Computed values

amorphous HfO2 with 6.7 OH per nm², reaction SiCl4 → SiCl3* + Cl*, 1.19 nm² cell by optB88-vdW//r2SCAN+rVV10 (remark: not checked against measurements; one patch of a glass that a learned potential made) => reaction energy (from the separated reactants to the adsorbed products) -1.13 eV